Calculated properties

a Rb₂Pt₃S₄(110) slab (Fmmm) (8.3 Å thick film) was studied in HISS+SOC, where its calculated band gap equals 0.00 eV. Pt₄Ni₅PdCu₂ (I4mm) was studied in EAM (force field), where its transverse speed of sound in a polycrystal equals 1.924 km/s and its elastic Debye temperature equals 277.9 K. a SrCa₃Rh(001) slab (P1̄) (7.0 Å thick film) was studied in HSE06, where its density of states within about 0.2 eV of the Fermi level equals 0.550 states/eV per atom. A substitutional Si impurity at the Ga site (site 1 of 2) in Ga₄Al₃P₇ (Imm2) (site fraction 1/8) was studied in PBEsol, where its substitution energy equals 1.21 eV. Within r2SCAN, a substitutional In impurity at the Ta site (7-fold site) in Ta₃B₄ (Immm) (dopant: In, 16.7%) is found to have a lattice constant a of 3.092 Å, a lattice constant b of 3.358 Å, a lattice constant c of 14.26 Å, a mean distance from the doped site to its 7 nearest neighbours of 2.522 Å and a change in volume per atom of 2.673 %. BaSrHfSe₄ (Pm) was studied in GW (G0W0@PBE), where its calculated band gap equals 3.27 eV. A substitutional Sb impurity at the Te site (site 1 of 4) in VTe₂ (P6̄m2) (dopant: Sb, 4.17%) was studied in HSE06+D3(BJ), where its net spin moment of the cell equals 13.76 μB and its largest spin moment on one atom equals 1.796 μB. Within r2SCAN, a SrMg₂Pt(001) slab (Cmcm) (8.1 Å thick film) is found to have a work function of 3.19 eV. Within BEEF-vdW, CuGaAl (P4/nmm) (remark: doubtful: it includes the strain energy of another functional's geometry) is found to have a formation energy of -0.08 eV/atom. Co₂PdNi₅ (R3m) was studied in r2SCAN, where its lattice constant a equals 2.526 Å and its lattice constant c equals 48.84 Å. a MgGaNO(100) slab (Pca2₁) (11.2 Å thick film) was studied in HSE06, where its calculated band gap equals 2.86 eV. Within PBEsol, a (100) film of AgZnVO4 (about 8 Å thick, with Se for the outermost O) is found to have a calculated smallest direct gap of 1.431 eV.